At the r²SCAN level, Ti3YN5 (Cm) shows a volume of 13 Å³ per atom. At the r²SCAN level, Sn2Ni2ZrLu (R3m) shows an energy of formation of -0.7 eV per atom. At the HSE06 level, thallium metaborate (TlBO2) (P2_1) shows a computed band gap of 3.9 eV. According to r²SCAN, AuNiO2 (P6_3/mmc) has an energy of formation of -0.8 eV per atom. Measurements on TiH2 (phase not stated) find a formation enthalpy of -144.35 kJ/mol (298 K). At the r²SCAN level, TiH2 (P63/mmc) shows an energy of formation of -0.5 eV per atom. At the HSE06 level, potassium thioantimonate (K3SbS4) (I-43m) shows a computed band gap of 3.4 eV. According to r2SCAN+U, Pd2NiK3F9 (P-3m1) has a volume of 15 Å³ per atom. At the r2SCAN+rVV10 level, AuTlTe (Pmma) shows a volume of 30 Å³ per atom. At the r²SCAN level, ZnEu2H4Br2 (C2) shows a largest atomic moment of 6.74 μB, a magnetisation of 1.02 T and a lead of parallel spins over the best other order of 1 meV per magnetic atom. According to r²SCAN, PtVB (Cmcm) has a density of 12.70 g/cm³, a cohesive energy of 6.18 eV/atom and a states at Fermi level of 0.578 per eV per atom. According to r²SCAN, CdAgF4 (P2_1/c) has a volume of 15 Å³ per atom. Experiment gives NaNiF3 (perovskite, Pnma) an ordered moment of 2.2 μB (for Ni, neutron diffraction). Experiment gives NaNiF3 (phase not stated) a saturation moment per atom of 0.0118 μB (in a saturating field, 77 K, weak ferromagnetic moment of canted antiferromagnet). At the r²SCAN level, NaNiF3 (R3) shows a largest atomic moment of 1.69 μB, a magnetisation of 0.00 T and a lead of parallel spins over the best other order of -75 meV per magnetic atom. According to r2SCAN+rVV10, KMg4Sb3 (R-3m) has a volume of 30 Å³ per atom. According to r²SCAN, SnPd2Ti2 (P4/mbm) (remark: the magnetic order is undecided) has a net moment of 0.1 μB per atom. According to r²SCAN, Li5Zr6As8 (R-3m) has a volume of 18 Å³ per atom. According to r2SCAN+rVV10, Be2Ni4Mn5Sb (P4/mmm) has a volume of 12 Å³ per atom.